Crystal, Symmetry, Case, Functional, Remark, Result
Cs2SeF2Cl4, "I4/mmm, No. 139", "Bi_Se, 1/4 substitution", LDA, "doubtful: the moment doesn't fit the electron count, so bands are partly filled on this k-mesh", net spin magnetic moment per cell 0.833 μ_B; maximum spin magnetic moment on a single atom 0.134 μ_B
AgNCO, "P2_1/m, No. 11", "Bi_C, 1/8 substitution", MGGAC, -, net spin magnetic moment per cell 0.998 μ_B; maximum spin magnetic moment on a single atom 0.549 μ_B
chalcopyrite MgSiP2, -, "Na_Mg, 1/16 substitution", BEEF-vdW, "doubtful: the moment doesn't fit the electron count, so bands are partly filled on this k-mesh", net spin magnetic moment per cell 0.744 μ_B; maximum spin magnetic moment on a single atom 0.059 μ_B
ScAl2N3, P-6m2, "neutral N vacancy (next to 3 Al and 2 Sc), 48-atom cell", DD-r2SCANH, doubtful, net spin magnetic moment per cell 0.500 μ_B; maximum spin magnetic moment on a single atom 0.035 μ_B
Na5MoNO4, Cmcm, "Ge substituting for N, 1 in 4", LDA, "doubtful: the moment doesn't fit the electron count, so bands are partly filled on this k-mesh", net spin magnetic moment per cell 0.895 μ_B; maximum spin magnetic moment on a single atom 0.563 μ_B
orthorhombic SiS2, Ibam, "Bi substituting for S, 1 in 32", rVV10, -, net spin magnetic moment per cell 1 μ_B; maximum spin magnetic moment on a single atom 0.304 μ_B
MgZn6Se5Te2, "R3m, No. 160", "Fe_Zn (site 2 of 6), 1/18 substitution", r2SCAN, -, net spin magnetic moment per cell 4 μ_B; maximum spin magnetic moment on a single atom 3.373 μ_B
zinc-blende GaN, "F-43m, No. 216", "Ag_Ga, 1/16 substitution", PBEsol, -, net spin magnetic moment per cell 2 μ_B; maximum spin magnetic moment on a single atom 0.366 μ_B
LaY3O6 (lanthanum yttrium oxide), "R3, No. 146", "neutral v_Y (site 3 of 3), 70-atom host supercell", PBEsol, -, net spin magnetic moment per cell 3 μ_B; maximum spin magnetic moment on a single atom 0.422 μ_B
chalcopyrite CuGaSe2, "I-42d, No. 122", "vanadium dopant on a gallium site, 1/8 substitution", r2SCAN, -, net spin magnetic moment per cell 2 μ_B; maximum spin magnetic moment on a single atom 1.990 μ_B
MgCdSSe, Pmc21, "Bi substituting for S, 1 in 8", r2SCAN+D3(BJ), -, net spin magnetic moment per cell 1 μ_B; maximum spin magnetic moment on a single atom 0.334 μ_B
cinnabar-type HgSe, -, "Bi_Se, 1/12 substitution", rev-vdW-DF2, doubtful, net spin magnetic moment per cell 0.332 μ_B; maximum spin magnetic moment on a single atom 0.076 μ_B
Hf5ZrN4O6, Cm, "neutral Hf vacancy (site 3 of 5), 32-atom cell", r2SCAN, -, net spin magnetic moment per cell 4 μ_B
Ga6P3As2Sb, "Pm, No. 6", "neutral v_As (site 2 of 2), 24-atom host supercell", HSE06, doubtful, net spin magnetic moment per cell 0.000 μ_B; maximum spin magnetic moment on a single atom 0.000 μ_B
LaH2Cl, -, "neutral v_Cl in a sheet, 72-atom host supercell", PBEsol, -, net spin magnetic moment per cell 1 μ_B; maximum spin magnetic moment on a single atom 0.052 μ_B
fergusonite LaNbO4, C2/c, "P substituting for O (site 2 of 2), 1 in 16", PBEsol, -, net spin magnetic moment per cell 1 μ_B; maximum spin magnetic moment on a single atom 0.365 μ_B
Cd5Zn3S6Te2, "R3m, No. 160", "neutral v_Te (site 1 of 2), 48-atom host supercell", optPBE-vdW, doubtful, net spin magnetic moment per cell 0.210 μ_B; maximum spin magnetic moment on a single atom 0.043 μ_B
BaTi2AlO6 (barium titanium aluminum oxide), "Cm, No. 8", "neutral v_Ti (6-fold site), 30-atom host supercell", HSE06, -, net spin magnetic moment per cell 1 μ_B
Rb2PdF3Cl, Amm2, "neutral Rb vacancy, 28-atom cell", OFR2, -, net spin magnetic moment per cell 1 μ_B; maximum spin magnetic moment on a single atom 0.187 μ_B
SrS2 (strontium sulfide), "C2/c, No. 15", "P_S, 1/16 substitution", optPBE-vdW, -, net spin magnetic moment per cell 1 μ_B; maximum spin magnetic moment on a single atom 0.263 μ_B
NaBC, "P-6m2, No. 187", "Ge_B, 1/12 substitution", PBEsol, doubtful, net spin magnetic moment per cell 0.103 μ_B; maximum spin magnetic moment on a single atom 0.003 μ_B
orthorhombic BeSiN2, Pna21, "Cr substituting for Si, 1 in 8", PBEsol, -, net spin magnetic moment per cell 2 μ_B; maximum spin magnetic moment on a single atom 1.606 μ_B
Li2BaGeO4, I-42m, "Ga substituting for Ge, 12.5% Ga", rVV10, -, net spin magnetic moment per cell 1 μ_B; maximum spin magnetic moment on a single atom 0.130 μ_B
Ga6P2As3Sb, "Pmm2, No. 25", "neutral v_P, 24-atom host supercell", r2SCAN+D3(BJ), doubtful, net spin magnetic moment per cell 0.111 μ_B; maximum spin magnetic moment on a single atom 0.012 μ_B